Formula, Symmetry, Case, Theory, Remark, Formation energy [eV per atom]
LuTe₂, P4/nmm, -, PBEsol, -, -1.04
YPb₂Ge₂, P3̄m1, -, revPBE, -, -0.27
kagome LuMn₆Sn₆, P6/mmm, ferromagnetic order, LDA, doubtful: it includes the strain energy of another functional's geometry, -0.05
ordered In₀.₅Al₀.₅N, Pna2₁, -, PET-OMAD-S+D3(BJ) (machine-learned potential), -, -0.81
CsRbPdBr₅Cl, Imm2, -, rev-vdW-DF2, -, -1.32
In₄Ga₂PSb₅, P3m1, -, r²SCAN, -, -0.22
LaCd2Ge2, P-3m1, -, PBE, -, -0.35
PbSrSn₂O₆, P6̄m2, -, r²SCAN, -, -1.72